Simulation summary

Compound, Space group, System, Functional, Remark, Result
hydroxylated (-111) face of monoclinic-phase HfO2 with singly coordinated OH at 2.3 nm⁻² and bridging OH at 2.3 nm⁻², -, "band of the skeletal bend at Hf bonded to six O (mixed with the In-O stretch of O bonded to two Hf and In; symmetric Hf-O stretch of O bonded to two Hf and In; one mode per cell) at the reacting site after the step O-H* + InMe3 → O-InMe2* + CH4, A_cell = 1.3 nm²", r2SCAN+rVV10, not checked against measurements; noisy force constants; the product may have lower forms, IR band intensity per simulation cell (electric field along the surface normal) 140 km/mol
OH-terminated amorphous InGaZnO4 (6.9 OH nm⁻²), -, "surface O atom (bonded to Ga and In, and to In of the adsorbate; 2.0 Å below the adsorbate-free surface's top heavy atom; one of 2 alike) beside the adsorbed product of the step O-InCl2* + H2O → O-InCl(OH)* + HCl (earlier: InCl3 monomer binds at O-H and loses Cl as HCl), adsorbate coverage of 0.86 per nm²", r2SCAN ΔSCF on r2SCAN+rVV10 geometries, "its lab check passed, but had no case like this; one small patch, and a learned potential made the glass; the surface is metastable, as it has a lower form; the product may have lower forms", "O 1s BE (vs. E_vac of the adsorbate-free surface, one-point calibration to experiment) 535.01 eV; oxygen 1s core-electron binding energy shift (ΔCEBE) from the same level in the substrate 0.47 eV; initial-state contribution to the substrate-referenced oxygen 1s binding-energy shift 0.29 eV; final-state term of ΔEB(O 1s) relative to the substrate peak 0.18 eV"
one additional F atom incorporated in an amorphous Ru37Ta37N26 matrix, -, "mean across simulation boxes, uncorrected for zero-point motion", r2SCAN, "not checked against measurements; a most stable site has a host atom moved to another place, and a lower one may have been missed; for H in metallic glasses such barriers are mostly above the measured ones; a learned potential made the glass", diffusion barrier 2.92 eV
"(010)-oriented β-Ga2O3 with a hydroxylated surface (terminal OH: 5.8 × 10¹⁴ cm⁻², bridging OH: 5.8 × 10¹⁴ cm⁻²)", -, "Al atom (in C4H10AlO; bonded to O and C, and to 3 O of the surface) of the adsorbed product of the step O-H* + AlMe2(OiPr) → O-AlMe(OiPr)* + CH4, adsorbate coverage of 0.73 per nm²", r2SCAN ΔSCF on r2SCAN+rVV10 geometries, "its lab check passed, but had no case like this; its calibration, in a metal, may not carry over; the product may have lower forms", "Al 2p3/2 BE (vs. E_vac of the adsorbate-free surface, one-point calibration to experiment) 78.94 eV"
3C-carborundum, "F-43m, No. 216", "substitutional gold on the silicon site (Au_Si), 3C polytype, charge -1, spin 1, about C3v symmetry, nucleus: Si with 4 C at 1.85 to 1.90 Å, 3.09 Å from the atom with the most spin, mean of 6 alike", DD-PBE0 on HSE06 geometries, the ground state is unsure, atomic spin population (Voronoi partitioning) 0.020 electrons
"H/Si(111) (1 ML, one H on each top Si)", -, "B atom (bonded to 4 H, and to Si of the surface) of intact adsorbed BH3, adsorbate coverage of 0.87 per nm²", PBEsol ΔSCF on r2SCAN+rVV10 geometries, "its lab check passed, but had no case like this", "B 1s BE (vs. E_vac of the adsorbate-free surface, one-point calibration to experiment) 193.11 eV"
a (111) superlattice of perovskite CaTiO3 and CaZrO3, -, "3 and 1 cation planes in turn, stress-free, space group P21/c, pseudocubic axes a ≤ b ≤ c, single domain at 0 K and fixed strain", r2SCAN+rVV10 with PBEsol's Born charges and ε∞, this method missed its lab check; r2SCAN+rVV10 overestimates undoped CaTiO3's permittivity, "relative permittivity perpendicular to the layers, evaluated between ±1 MV/cm 105; out-of-plane ΔP at E = 1 MV/cm 9.25 μC/cm²; energy storage density at 1 MV/cm perpendicular to the layers 4.49 J/cm³"
a-InGaZnO (In:Ga:Zn = 1:3:2), -, "O atom (bonded to 2 Ga and 1 Zn; 2.04 Å from the defect) at interstitial H (charge +1; as a hydroxyl; nearest metals Ga at 2.3 Å, Ga at 2.4 Å, Zn at 2.5 Å, Zn at 2.9 Å and Ga at 3.1 Å)", LAK on r2SCAN geometries, such values missed their lab check; a learned potential made the glass; includes a lasting rearrangement of the glass, nuclear quadrupole coupling constant C_Q of ¹⁷O 4.38 MHz